[GGA-PBEsol] Rb₂H₂S in No. 139 (remark: doubtful): hole effective mass (harmonic mean over directions) = 2.251 m_0
[r²SCAN-L] Ba₂Bi₂O₂Te₃ in No. 12: hole effective mass (harmonic mean over directions) = 0.371 m_0
[r²SCAN] ordered Ga₀.₄Al₀.₆P₀.₆As₀.₄ in No. 44: hole effective mass (harmonic mean over directions) = 0.271 m_0
[MVS] LiNbPtZn in No. 216: hole effective mass (harmonic mean over directions) = 0.236 m_0
[TASK] CsInS₂ in No. 140: hole effective mass (harmonic mean over directions) = 0.988 m_0
[rev-vdW-DF2] Ba₂SrHf₂O₇ in No. 139 (remark: doubtful): hole effective mass (harmonic mean over directions) = 1.527 m_0
[GGA-PBEsol] ordered SnGe₁.₅Si₀.₅N₄ in No. 160 (remark: doubtful): hole effective mass (harmonic mean over directions) = 1.435 m_0
[r²SCAN] RbK₂YI₆ in No. 148: hole effective mass (harmonic mean over directions) = 1.026 m_0, frequency of the highest optical mode at Γ in the computed cell = 156.3 cm-1, ΔH_mix relative to Rb₃YI₆ (R3̄) and K₃YI₆ (R3̄) = 4.020 meV atom⁻¹
[AM05] YGaN₂ in No. 115: hole effective mass (harmonic mean over directions) = 1.380 m_0, isotropic shear modulus μ (Hill approximation) = 32.10 GPa, Hill Young's modulus EH = 89.00 GPa, C11 = 214.2 GPa, C12 = 65.65 GPa
[r²SCAN+D4] Ca₂CdSbBi in No. 36: hole effective mass (harmonic mean over directions) = 0.136 m_0
[SOGGA] GaMoO₄F in No. 129: hole effective mass (harmonic mean over directions) = 2.340 m_0
[r²SCAN] Al3ScO6 in R-3 (remark: doubtful): hole effective mass (harmonic mean over directions) = 3.732 m_0
[r²SCAN+rVV10] ordered KCaI₂.₅Br₀.₅ in No. 1 (remark: doubtful): hole effective mass (harmonic mean over directions) = 1.379 m_0
[r²SCAN] ordered ZrTa₀.₅Nb₂.₅S₆ in No. 1 (remark: doubtful): hole effective mass (harmonic mean over directions) = 3.667 m_0
[r²SCAN] Hf2SSe3 in P-1: hole effective mass (harmonic mean over directions) = 0.303 m_0
[r²SCAN] Rb₂SiH₆ in No. 225 (remark: doubtful: two programs disagree under PBEsol): hole effective mass (harmonic mean over directions) = 1.461 m_0